gaseous P(CF3)2, name: bis(trifluoromethyl)phosphorus by binary-encounter-Bethe (BEB) theory on Hartree-Fock orbitals with an ωB97M-V threshold (remark: this method missed its lab check) → peak total electron-impact ionization cross section 10.7 Å²
InP(110) (bare), band of the antisymmetric Hf-Cl stretch of Cl bonded to Hf and In (one mode per cell) at the reacting site after the step HfCl4 → HfCl3* + Cl*, lateral cell size 1.5 nm² by rev-vdW-DF2 (remark: the product may have lower forms) → mean length of the stretching bonds 2.343 Å
diamond (C), defect pair of a substitutional N impurity and a substitutional Al impurity (N(C)–Al(C)), charge +1, spin 1/2, about Cs symmetry, nucleus: C with 4 C at 1.50 to 1.56 Å, 1.5 Å from the atom with the most spin, mean of 2 alike by PBEsol on HSE06 geometries (remark: probably depends on the cell's size) → isotropic ¹³C hyperfine coupling a -3.36 MHz, axial ¹³C hyperfine coupling b (A∥ = a + 2b) 1.82 MHz, net spin on the atom (in its Voronoi cell) 0.010 electrons
MgO, defect pair of a Sc-for-Mg substitution and a B-for-Mg substitution (Sc(Mg)–B(Mg)), charge state +1, Cs symmetry by RPBE at r2SCAN's lattice → mean distance from B to 3 O neighbours (for the defect's B) 1.546 Å
perovskite SrZrO3:K with 2 K on Sr sites and 1 O vacancy in a 8-formula-unit supercell, min-energy config. found, stress = 0, SG Pm, axes apc ≤ bpc ≤ cpc by LDA (remark: not checked against measurements; includes local shifts around the defects) → mean polar displacement of Zr along a 0.017 Å, mean polar displacement of Zr along b 0.000 Å, mean polar displacement of Zr along c 0.009 Å
reaction Ru(MeCp)2* → Ru(MeCp)* + (MeCp)* on Ru(0001) precovered with 1.3 (MeCp) per nm², simulation cell of 1.59 nm² in the surface plane by r2SCAN+rVV10//rev-vdW-DF2 (remark: the same calculation in rev-vdW-DF2 missed its lab check on clean surfaces' barriers; DFT didn't follow the whole path) → activation barrier from the adsorbed reactant 1.55 eV, energy of the transition state relative to the gas-phase reactant 0.25 eV
the gas-phase abstraction NbF5 + GeH3 → NbF4 + GeH3F by transition-state theory with Eckart tunneling on PW6B95-D3(BJ)//ωB97X-D3(BJ) (remark: not checked against measurements) → log10 of the rate constant in cm³ molecule⁻¹ s⁻¹ (100 °C, high-pressure limit) -14.4, log10 of the rate constant in cm³ molecule⁻¹ s⁻¹ (200 °C, high-pressure limit) -14.2, log10 of the rate constant in cm³ molecule⁻¹ s⁻¹ (300 °C, high-pressure limit) -14.0, log10 of the rate constant in cm³ molecule⁻¹ s⁻¹ (400 °C, high-pressure limit) -13.9
Ir(111), with a quarter layer of O in fcc hollows (2×2), band of the antisymmetric C-H stretch of CH3 bonded to Pt (6 modes per cell) at the reacting site after the step Pt(MeCp)Me3 → C9H15Pt* + H* (Pt(MeCp)Me3 dissociates at a C-H bond of the ring's methyl), lateral cell size 1.0 nm² by rev-vdW-DF2 (remark: the product may have lower forms) → mean length of the stretching bonds 1.100 Å
GaN, defect pair of a Si-for-Ga substitution and a Cd-for-Ga substitution (Si(Ga)–Cd(Ga)), charge +1, spin 1/2, about C1 symmetry, nucleus: N with 3 Ga at 1.90 to 1.93 Å and 1 Cd at 2.13 Å, 3.53 Å from the atom with the most spin by r2SCAN on HSE06 geometries (remark: in a test radical the isotropic part was over 25% off the all-electron value) → isotropic ¹⁴N hyperfine coupling a 4.07 MHz, axial ¹⁴N hyperfine coupling b (A∥ = a + 2b) 3.83 MHz
isolated Au adatom on F-passivated Si(111) with one F per top-layer Si atom by r2SCAN+rVV10 (remark: may depend on the cell and k-mesh; an idealized termination) → distance to the nearest Si atom (at the easiest hop's saddle) 2.54 Å, height above the clean surface's outermost atom (at the easiest hop's saddle) -0.61 Å, magnitude of its Hirshfeld spin moment (at the easiest hop's saddle) 0.19 μB
reaction of HCl with ScF2(H2O)–NHSc(OH)2(H2O) (model compound for ScN) that cleaves the Sc–N linkage in aqueous solution, pathway with the new ligand coordinating to the metal first, 3 additional explicit waters, preformed etchant complex at 1 mol/L by ωB97M-V/SMD//B3LYP-D4 (remark: this method missed its lab check; the metal has fewer neighbors than in many solids, so may react far more easily than its film; the metal may hold too few waters; ωB97M-V's barriers on metals are below measured ones; forms with a further bridge, which can be much lower, were left out) → Gibbs energy barrier at 25 °C (largest rise from the reactants or any minimum reached first) 59.5 kJ/mol, log10 of the Eyring rate per bond in s⁻¹ (25 °C, 1 mol/L of preassociated etchant) 2.4
an SnS-type monolayer of Pb2STe (Pb and S above, Pb and Te below), relaxed from a polar start by LDA (remark: not checked against measurements) → lattice constant along the armchair axis 4.457 Å, lattice constant along the zigzag axis 4.331 Å, thickness between its outer atomic planes 2.96 Å, polar displacement of the metals along the armchair axis 0.223 Å, in-plane 2D polarization 161 pC/m, electrostatic potential step (vacuum above minus below) 0.166 V
Ni diffusion along the coincidence interface of Rh(111) with β-Si3N4(0001), matched at 25:3 surface cells, rotated by 30°, Si3N4 strained by 2% and 2% by r2SCAN (remark: this method missed its lab check; an idealized interface) → migration barrier of the pair of substitutional Ni and a vacancy on Rh sites (along [-101]) 1.98 eV, migration barrier of the pair of substitutional Ni and a vacancy on Rh sites (along [1-21]) 1.98 eV, migration barrier of the Ni interstitial or interstitialcy (along [-101]) 2.03 eV, migration barrier of the Ni interstitial or interstitialcy (along [1-21]) 2.03 eV
α-AlF3 (01-12) surface with one additional AlF3 unit on it, added Al atom (originally bonded to 5 F) carrying 1 PEt3, lateral cell area of 1.92 nm² by r2SCAN+rVV10 (remark: a state may be metastable) → Bader charge of the Al atom 2.57 e, total Bader charge of the ligands 0.16 e, outward displacement of the Al atom 0.38 Å, length of the Al atom's shortest bond to the surface 1.83 Å, number of the Al atom's remaining bonds to the surface 3
2H-MoSe2, Cd-for-Mo substitution (Cd(Mo)) by r2SCAN+rVV10 (remark: this charge state isn't settled) → Bader charge of the Cd atom (defect charge 0) 0.75 e, Bader charge of the Cd atom (defect charge -1) 0.78 e, Bader charge of the Cd atom (defect charge -2) 0.79 e
ligand redistribution MoH(O)2Cl(g) + SiH4(g) → MoH2(O)2(g) + SiH3Cl(g) by CCSD(T)//ωB97X-D3(BJ) (remark: not checked against measurements; its basis overbinds saddles with such heavy atoms, so the barrier is probably too low) → activation enthalpy at 298 K (from separated reactants, singlet path) 83.2 kJ/mol
non-crystalline In-Ga oxide of metal composition In:Ga = 2:1, O atom (bonded to 4 In; 3.56 Å from the defect) at an O vacancy (charge +2; the missing O was bonded to 2 In and 1 Ga; nearest metals Ga at 2.0 Å, In at 2.0 Å, In at 2.5 Å, In at 3.4 Å and In at 3.4 Å) by r2SCAN (remark: not checked against measurements; a learned potential made the glass; without the cell's charged background, about 0.2 eV higher per unit of positive charge; with the core hole its sign may differ) → initial-state O 1s binding-energy shift (relative to its element's mean in the defect-free film) 0.35 eV, initial-state O 1s binding-energy shift (relative to the same atom without the defect) -0.12 eV
Si on Ga's site with added H near the interface of Al2O3 on GaN(0001), 6.1 Å into the GaN from interface 1, the Ga face, (0001), of GaN against Al2O3 by TASK (remark: one site in one model; a metastable level in HSE06; the passivant doesn't stay bonded at the defect; the same calculation in HSE06 missed its lab check) → transition level above valence band of GaN (+1/0) 0.81 eV
solid Y(C11H21Si2)3 (C11H21Si2 has SMILES C[Si](C)(C)c1cc[c-]([Si](C)(C)C)c1), molecular crystal, space group P21/c, Z = 4 in the primitive cell by rev-vdW-DF2 → mean Y-C bond length 2.704 Å, shortest intermolecular C-H contact 2.70 Å, shortest intermolecular H-H contact 2.26 Å, shortest intermolecular C-C contact 3.48 Å
Si on Ga's site with added H near the interface of Si3N4 on the polar faces of GaN, 3.3 Å into the GaN from interface 1, the Ga face, (0001), of GaN against Si3N4 by r2SCAN (remark: one site in one model; shallow levels aren't counted; the passivant doesn't stay bonded at the defect; its depth differs with its charge) → stable charge with the Fermi level at the VBM of GaN 2 e, stable charge with the Fermi level at the CBM of GaN 0.00 e
Zn2SiO4 glass, reaction Zn-O + HF → Zn-F + H-O of one molecule with one Zn-O bond, at one 2.03 Å bond picked for a low product, with the attacked Zn bonded to 4 O, and the leaving O to 1 Si and 2 Zn at angles of 91° and 139° to the bond, before the molecule comes by r2SCAN+rVV10 (remark: a learned potential made the glass) → Bader charge of the attacked Zn 1.34 e, Bader charge of the leaving O -1.46 e
the reaction MoO2(acac)2* → MoO2(CH3C(O)CC(CH3)O)(acac)* + H* on Mo(110) precovered with 9.1 NH per nm², 1.75 nm² cell, acac: acetylacetonate by rev-vdW-DF2 (remark: this method missed its lab check on clean surfaces' barriers; the layer has a lower arrangement that the search missed; the layer rearranges into a higher form than its reference, and a lower one may exist; any barrier to entering the layer is left out) → energy of the transition state relative to the gas-phase reactant -4.05 eV
non-crystalline In-Ga oxide of metal composition In:Ga = 1:2, O atom (bonded to 1 In and 2 Ga at 1.83 to 2.09 Å) (the higher in coupling of 2 such), quenched structure 5, no defects by LAK on r2SCAN geometries (remark: such values missed their lab check; a learned potential made the glass) → quadrupole coupling C_Q of ¹⁷O 4.89 MHz
aqueous reaction Si(CH3)2(OSiH3)(C(CH3)3) + H2O → Si(OH)(CH3)2(C(CH3)3) + SiH3(OH), undissociated solutes at 1 mol L⁻¹ in pure water, no explicit solvent molecules by ωB97M-V/C-PCM//B3LYP-D4 (remark: checked against only a few measurements) → Gibbs energy of reaction at 25 °C 8.9 kJ/mol
interstitial O near the SiO2/GaN interfaces on both polar faces, Ga-polar (0001) GaN/SiO2 interface #1, site 0.1 Å into GaN, 2-fold coordinated to Si at q = 0, 2-fold to Ga at q = -2 by HISS (remark: one site in one model; the defect moves or rebonds away from this site; the same calculation in HSE06 missed its lab check) → effective correlation energy U (charge -1) 0.06 eV
gas-phase dissociative ionization e⁻ + AlCl3(NMe3) → AlCl2(NMe3) + Cl⁺ + 2 e⁻ by CCSD(T)//ωB97X-D3(BJ) (remark: not checked against measurements) → thermochemical threshold energy at 0 K 18.31 eV
excess nitrogen atom in a-Ta50N32O18, mean of per-cell values, not corrected for tunneling by r2SCAN + harmonic transition-state theory (remark: not checked against measurements; a site's energy may be too low, if the glass itself settled; a most stable site has a host atom moved to another place, and a lower one may have been missed; a cell of the glass isn't fully settled; the settled glass's own saddles weren't calculated, which makes the barrier unsure; an unconverged hop may be higher; exchange with the host's own atoms wasn't searched, and may be easier; for H in metallic glasses such barriers are mostly above the measured ones; a learned potential made the glass; may be off by several orders of magnitude) → log10 of the diffusivity in m²/s (25 °C) -52.1, log10 of the diffusivity in m²/s (100 °C) -42.9, log10 of the diffusivity in m²/s (400 °C) -26.7
4H-SiC (P63mc), S on C's site next to Ti on Si's site, 4H polytype, charge +1, spin 1/2, on the quasi-cubic site of C and the quasi-cubic site of Si, about Cs symmetry, nucleus: S with 3 Si at 2.17 to 2.19 Å and 1 Ti at 2.39 Å, part of the defect, 2.39 Å from the atom with the most spin by HSE06 (remark: not fully relaxed; the isotropic part lacks core polarization) → isotropic ³³S hyperfine coupling a -10.1 MHz, axial ³³S hyperfine coupling b (A∥ = a + 2b) 0.26 MHz
the reaction CHCHCCHO* → CHCHCCO* + H* on Rh(100) by rev-vdW-DF2 → C-H distance in the transition state (breaking bond) 1.42 Å, magnitude of the transition state's imaginary frequency (rigid slab) 183 cm-1, net Bader charge on the adsorbate in the transition state -0.56 e, zero-point correction to the forward barrier -0.17 eV
bare W(110), band of the bend of CH bonded to two C and W (mixed with the C-C stretch of CH bonded to two C and W; bend of CH bonded to two C and two W; the 3rd highest in wavenumber of 7 such; one mode per cell) at the reacting site after the step aniline → NHPh* + H* (aniline dissociates at a bond to H), 1.1 nm² cell by r2SCAN+rVV10 (remark: the product may have lower forms) → share of the named motion in the band 53 %
amorphous SiO_x network with stoichiometry x = 1.5 (represented by Si44O66), reaction Si-O + H2 → Si-H + H-O of one molecule with one Si-O bond, one reaction site chosen for its low-lying saddle point, scissile bond 1.66 Å, target Si with a first shell of 3 O and 1 Si, leaving O shared by 2 Si at an angle of 121° by PBE0-D3(BJ) on r2SCAN+rVV10 geometries (remark: barely checked against measurements; the glass is a bond-switching model; probably about 0.2 eV too low, to judge by coupled cluster on molecules) → transition-state energy (relative to the free gas and the empty glass) 1.91 eV, activation barrier (from the molecule's lowest state beside the bond) 2.00 eV
non-crystalline In-Zn oxide of metal composition In:Zn = 1:3, Zn atom (with a share of the trapped electrons; neighbours O at 1.93 and 2.05 Å; nearest metal Zn at 2.58 Å; 1.93 Å from the defect) at an O vacancy holding one H (charge -1; as H on metal; the missing O was bonded to 2 In and 2 Zn; nearest metals Zn at 1.9 Å, In at 1.9 Å, Zn at 2.1 Å, In at 2.4 Å and Zn at 2.7 Å) by HSE06 ΔSCF on r2SCAN geometries (remark: not checked against measurements; a learned potential made the glass; it may ionize in a larger cell; metals trap two of the electrons, and in HSE06 such forms are almost never as stable as charge +1; without the cell's charged background, about 0.2 eV higher per unit of positive charge) → core-level Zn 2p binding-energy shift (relative to its element's mean in the defect-free film) 0.19 eV